compound & space group & system & functional & result & expt. \\
\hline
β-Mg3As2 & P-3m1 & - & TASK & calculated band gap 2.29 eV & Mg3As2 (cubic, Ia-3): band gap 2.6 eV \\
rhombohedral Lu₆MoO₁₂ & R3̄ & - & DFT-HSE06 & calculated least direct gap 3.49 eV & - \\
Sr₂Hf₇O₁₆ & R3̄ & - & Boltzmann equation in the hybrid HSE06 & share of the lattice thermal conductivity that is tunnelling between modes at 300 K by the Boltzmann equation in HSE06 11.37 %; ratio of the best direction's lattice thermal conductivity to the worst's at 300 K by the Boltzmann equation in HSE06 1.18; lattice thermal conductivity in its worst direction at 300 K by the Boltzmann equation in HSE06 5.35 W/(m K); mean width of the phonons, as a share of their frequency, in HSE06 at 300 K 2.4 %; mean lattice thermal conductivity at 300 K by the Boltzmann equation in HSE06 5.66 W/(m K) & - \\
ZnInSbTe & Pca2₁ & temperature: 300 & DFT-r2SCAN & lattice thermal conductivity along c at 300 K by the Boltzmann equation in r2SCAN 7.06 W/(m K) & - \\
ScSe & P6₃/mmc & - & DFT-r2SCAN & shear modulus 49 GPa; Young's modulus 125 GPa & - \\
Cd₂ZnAsI₃ & Pm & - & r²SCAN+rVV10 & density 5.02 g/cm³; energy above competing phases 33 meV/atom; cohesive energy 2.17 eV/atom & - \\
KDy₂CuO₄ & P2/m & - & r²SCAN+U & highest vibration at Γ, without the longitudinal shift 620 cm⁻¹; share of the strongest infrared line in the strength of all 34 %; strength of the strongest infrared line 1646 km/mol per formula unit; strength per volume of all the infrared lines 38.12 km/mol per Å³; frequency of the strongest infrared line 283 cm⁻¹ & - \\
ScIn₆S₈ & Fm3̄m & - & DFT-r2SCAN & volume 22.6 Å³/atom & - \\
TlBaCu₄Se₄ & Cmmm & - & DFT-r2SCAN & net moment 0.00 μB/atom & - \\
BiGa₂Ge₄SbTe₁₂ & P1 & temperature: 600, bands: hse06, carriers: holes, doping: 19 & phonons at Γ and the response to a field (r²SCAN+rVV10) & static permittivity, as AMSET was given it 29.2; polar phonon's effective energy 16 meV & - \\
Bi₄NiNb₆Te₁₀ & I4̄3m & - & r²SCAN+rVV10 & energy of formation -0.34 eV/atom & - \\
NiCu₃Ga₄Al₄ & P4̄3m & wavelength: 633, thickness: 10 & DFT-PBEsol & least plasma energy over polarisations 7.91 eV; ratio of the second-greatest to the greatest of the three principal plasma energies 1; reflectance at 633 nm 40 %; plasmonic quality −ε1/ε2 at 633 nm 0.00; lightness L* 75; redness a* -4 & - \\
KHg2AlTe4 & P3121 & temperature: 200 & Boltzmann equation in r²SCAN & mean lattice thermal conductivity at 200 K by the Boltzmann equation in r2SCAN 0.36 W/(m K); lattice thermal conductivity in its worst direction at 200 K by the Boltzmann equation in r2SCAN 0.21 W/(m K); ratio of the best direction's lattice thermal conductivity to the worst's at 200 K by the Boltzmann equation in r2SCAN 2.07; mean width of the phonons, as a share of their frequency, at 200 K by the Boltzmann equation in r2SCAN 3.20 %; share of the lattice thermal conductivity that is tunnelling between modes at 200 K by the Boltzmann equation in r2SCAN 22.00 % & - \\
PbTi₃O₇ & P2₁/m & - & HSE06 with independent particles, at long wavelengths & long-wave birefringence by independent particles on HSE06's bands 0.116; long-wave refractive index by independent particles on HSE06's bands 2.05 & - \\
Ga₃AsS₃(101̄1) surface & P6₃mc & - & r²SCAN+rVV10 & surface energy 0.79 J/m2 & - \\
Zr8Ta3SbO26 & P1 & (411) surface & DFT-r2SCAN & surface energy 1.31 J/m2 & - \\